First-principles data

## ScMgRbCl<sub>6</sub> [P-31c]
r2SCAN with spin–orbit coupling results
valence-band spin-splitting energy: 0.00 meV
α (VB spin splitting): 0.00 eV Å
spin splitting of the conduction band: 0.00 meV
SOC-induced spin-splitting parameter α (conduction band): 0.00 eV Å

## AuPbF<sub>4</sub> [P-1]
r2SCAN with spin–orbit coupling results
valence-band spin-splitting energy: 0.00 meV
α (VB spin splitting): 0.00 eV Å
spin splitting of the conduction band: 0.00 meV
SOC-induced spin-splitting parameter α (conduction band): 0.00 eV Å

## CdPb<sub>2</sub>Cs<sub>3</sub>Br<sub>9</sub> [P-3m1]
r2SCAN with spin–orbit coupling results
valence-band spin-splitting energy: 0.00 meV
α (VB spin splitting): 0.00 eV Å
spin splitting of the conduction band: 0.00 meV
SOC-induced spin-splitting parameter α (conduction band): 0.00 eV Å

## ZnN<sub>2</sub>H<sub>6</sub>Cl<sub>2</sub> [Ima2]
r2SCAN with spin–orbit coupling results
valence-band spin-splitting energy: 0.00 meV
spin splitting of the conduction band: 0.00 meV

## Tl2Zn(H2P2O7)2·2H2O [P-1]
r2SCAN with spin–orbit coupling results
valence-band spin-splitting energy: 0.00 meV
α (VB spin splitting): 0.00 eV Å
spin splitting of the conduction band: 0.00 meV
SOC-induced spin-splitting parameter α (conduction band): 0.00 eV Å

## C<sub>7</sub>H<sub>9</sub>NO<sub>6</sub>S [P-1]
r2SCAN with spin–orbit coupling results
valence-band spin-splitting energy: 0.00 meV
α (VB spin splitting): 0.00 eV Å
spin splitting of the conduction band: 0.00 meV
SOC-induced spin-splitting parameter α (conduction band): 0.00 eV Å

## Al<sub>4</sub>Sr<sub>9</sub>Ba<sub>3</sub>O<sub>16</sub>F<sub>4</sub> [P422]
r2SCAN with spin–orbit coupling results
valence-band spin-splitting energy: 0.00 meV
spin splitting of the conduction band: 0.00 meV

## Cs<sub>2</sub>GeI<sub>2</sub>Br<sub>2</sub> [I4/mmm]
r2SCAN with spin–orbit coupling results
valence-band spin-splitting energy: 0.00 meV
α (VB spin splitting): 0.00 eV Å
spin splitting of the conduction band: 0.00 meV
SOC-induced spin-splitting parameter α (conduction band): 0.00 eV Å

## CdCaSrAs<sub>2</sub> [Cmc2<sub>1</sub>]
r2SCAN with spin–orbit coupling results
valence-band spin-splitting energy: 8 meV
α (VB spin splitting): 0.38 eV Å
spin splitting of the conduction band: 0.00 meV

## Ag<sub>3</sub>SbSe<sub>4</sub> [Pmn2<sub>1</sub>]
r2SCAN with spin–orbit coupling results
valence-band spin-splitting energy: 8 meV
α (VB spin splitting): 0.12 eV Å
spin splitting of the conduction band: 0.00 meV
SOC-induced spin-splitting parameter α (conduction band): 0.07 eV Å

## Tl<sub>3</sub>IBr<sub>2</sub> [P-3m1]
r2SCAN with spin–orbit coupling results
valence-band spin-splitting energy: 0.00 meV
α (VB spin splitting): 0.00 eV Å
spin splitting of the conduction band: 0.00 meV
SOC-induced spin-splitting parameter α (conduction band): 0.00 eV Å

## C<sub>8</sub>H<sub>14</sub>N<sub>2</sub>O<sub>2</sub> [P-1]
r2SCAN with spin–orbit coupling results
valence-band spin-splitting energy: 0.00 meV
α (VB spin splitting): 0.00 eV Å
spin splitting of the conduction band: 0.00 meV
SOC-induced spin-splitting parameter α (conduction band): 0.00 eV Å

## cubic SnCsBr<sub>3</sub>
r2SCAN with spin–orbit coupling results
valence-band spin-splitting energy: 0.00 meV
α (VB spin splitting): 0.00 eV Å
spin splitting of the conduction band: 0.00 meV
SOC-induced spin-splitting parameter α (conduction band): 0.00 eV Å

## AgLaSrTe<sub>3</sub> [Pnma]
r2SCAN with spin–orbit coupling results
valence-band spin-splitting energy: 0.00 meV
α (VB spin splitting): 0.00 eV Å
spin splitting of the conduction band: 0.00 meV
SOC-induced spin-splitting parameter α (conduction band): 0.00 eV Å

## CsBeAuS2 [Cmme]
r2SCAN with spin–orbit coupling results
valence-band spin-splitting energy: 0.00 meV
α (VB spin splitting): 0.00 eV Å
spin splitting of the conduction band: 0.00 meV
SOC-induced spin-splitting parameter α (conduction band): 0.00 eV Å

## Ti<sub>2</sub>Ca<sub>2</sub>O<sub>5</sub>Se<sub>2</sub> [C2/m]
r2SCAN with spin–orbit coupling results
valence-band spin-splitting energy: 0.00 meV
α (VB spin splitting): 0.00 eV Å
spin splitting of the conduction band: 0.00 meV
SOC-induced spin-splitting parameter α (conduction band): 0.00 eV Å

## AcIBr<sub>2</sub> [Cmcm]
r2SCAN with spin–orbit coupling results
valence-band spin-splitting energy: 0.00 meV
α (VB spin splitting): 0.00 eV Å
spin splitting of the conduction band: 0.00 meV
SOC-induced spin-splitting parameter α (conduction band): 0.00 eV Å

## In<sub>3</sub>Ru [P4<sub>2</sub>/mnm]
r2SCAN with spin–orbit coupling results
valence-band spin-splitting energy: 0.00 meV
α (VB spin splitting): 0.00 eV Å
spin splitting of the conduction band: 0.00 meV
SOC-induced spin-splitting parameter α (conduction band): 0.00 eV Å

## NaICl3 [C2/m]
r2SCAN with spin–orbit coupling results
valence-band spin-splitting energy: 0.00 meV
α (VB spin splitting): 0.00 eV Å
spin splitting of the conduction band: 0.00 meV
SOC-induced spin-splitting parameter α (conduction band): 0.00 eV Å

## NASICON-type RbTi<sub>2</sub>P<sub>3</sub>O<sub>12</sub>
r2SCAN with spin–orbit coupling results
valence-band spin-splitting energy: 0.00 meV
α (VB spin splitting): 0.00 eV Å
spin splitting of the conduction band: 0.00 meV
SOC-induced spin-splitting parameter α (conduction band): 0.00 eV Å

## Ag2SnTe2 [Pm]
r2SCAN with spin–orbit coupling results
valence-band spin-splitting energy: 140 meV
spin splitting of the conduction band: 210 meV

## Cs<sub>3</sub>B<sub>3</sub>O<sub>4</sub>(OH)<sub>4</sub>·2H<sub>2</sub>O [Cmc2<sub>1</sub>]
r2SCAN with spin–orbit coupling results
valence-band spin-splitting energy: 0.00 meV
spin splitting of the conduction band: 0.00 meV

## Cs<sub>4</sub>TeO<sub>5</sub> [I4]
r2SCAN with spin–orbit coupling results
valence-band spin-splitting energy: 0.00 meV
spin splitting of the conduction band: 0.00 meV

## K4Ge(P2S6)2 [C2/c]
r2SCAN with spin–orbit coupling results
valence-band spin-splitting energy: 0.00 meV
α (VB spin splitting): 0.00 eV Å
spin splitting of the conduction band: 0.00 meV
SOC-induced spin-splitting parameter α (conduction band): 0.00 eV Å